Simulation summary

bare Si(100), with buckled dimers (p(2×2)), one impact of a neutral 75 eV Ar atom, incident along the normal, on a line that passes 1.79 Å from Si at the top and 0.84 Å from Si 1.4 Å below the top, slab at 0 K; PBEsol on r2SCAN geometries (remark: not checked against measurements; the slab is thin for this impact; not converged with the k-mesh; one trajectory, not a mean); residual energy change ΔE (relaxed slab and departed species at rest minus unperturbed slab and free projectile): 9.69 eV
NH$_{3}$* → NH$_{2}$* + H* on Ru(10-15) precovered with 1.2 dmbd nm⁻², 1.69 nm² cell, dmbd: 2,3-dimethylbutadiene; r2SCAN+rVV10//rev-vdW-DF2 (remark: the same calculation in rev-vdW-DF2 missed its lab check on clean surfaces' barriers; any barrier to entering the layer is left out); transition-state level on the energy profile, with the gas-phase reactant as zero: -0.58 eV
a-MgSiO$_{3}$, reaction Si-O + H2 → Si-H + H-O of one molecule with one Si-O bond, averaged over 3 representative bonds; r2SCAN on r2SCAN+rVV10 geometries (remark: barely checked against measurements; a learned potential made the glass; probably about 0.2 eV too low, to judge by coupled cluster on molecules; the search is unsure in glasses with a metal; at some sites a higher saddle may lie on the way); energy of the activated complex relative to the free gas and the bare glass: 2.62 eV
monoclinic HfO2(001) between TaN(001) electrodes, interstitial H (1.8 Å into the monoclinic HfO2(001) from the electrode's outer plane; nearest its centre are H at 0.0 Å, Ta at 1.9 Å and Hf at 2.0 Å) in a stack; PBEsol on r2SCAN geometries (remark: atoms' shifts narrowly missed their lab check; one small model of the interface; the stack has a lower, rebuilt form); defect-induced Ta 4f BE shift in the initial-state approximation (one atom, 3.5 Å from the defect center): 0.08 eV; initial-state Ta 4f core-level shift (CLS) in binding energy due to the defect for a single atom at 3.6 Å from its centre (lower in value of 2 inequivalent sites there): 0.04 eV; initial-state Ta 4f core-level shift (CLS) in binding energy due to the defect for a single atom at 3.6 Å from its centre (higher in value of 2 inequivalent sites there): 0.11 eV; defect-induced O 1s BE shift in the initial-state approximation (one atom, 3.6 Å from the defect center): 0.22 eV
bixbyite In$_{2}$O$_{3}$, N-N pair (N$_\text{O}$–N$_\text{O}$), charge +3, C2 symmetry, local vibrational mode: the only one, mainly a stretch of N-N; RPBE at r2SCAN's lattice (remark: its lab check passed, but had no case like this); ω$_{harm}$: 1761 cm⁻¹
AlN(10-10):F,H (F on each top Al, H on each top N), recoil ejection of AlF from the surface, one run with AlF recoiling as a unit at an initial 14.74 eV along the outward normal, bound to the surface by 3 Al–N bonds, its Al starting 1.56 Å below the uppermost atom, 0.93 nm² supercell at 0 K; r2SCAN molecular dynamics; normal kinetic energy of AlF at 6.91 fs: 13.15 eV; normal kinetic energy of AlF at 14.17 fs: 10.14 eV; normal kinetic energy of AlF at 22.4 fs: 7.14 eV; normal kinetic energy of AlF at 32.9 fs: 4.40 eV; normal kinetic energy of AlF at 46.4 fs: 2.59 eV; normal kinetic energy of AlF at 62.9 fs: 1.43 eV
α-AlF3(01-12) at its fivefold site, ligand transfer F* + AlCl(CH3)2 → Cl* + AlF(CH3)2, which hands Cl to a top Al atom (originally bonded to 5 F), 1.92 nm² cell; rev-vdW-DF2//r2SCAN+rVV10 (remark: not checked against measurements); energy of the most stable bound state found, relative to the separated reactants: -2.44 eV
α-quartz GeO2 (P3121), Al on Ge's site, charge 0, spin 1/2, about C1 symmetry, nucleus: Ge with 4 O at 1.72 to 1.75 Å, 3.97 Å from the atom with the most spin; r2SCAN on HSE06 geometries (remark: HSE06, which gave the structure, may spread the hole too far; the isotropic part lacks core polarization); a$_{iso}$(⁷³Ge): 6.14 MHz; b(⁷³Ge) (hyperfine tensor with A∥ = a + 2b): -0.07 MHz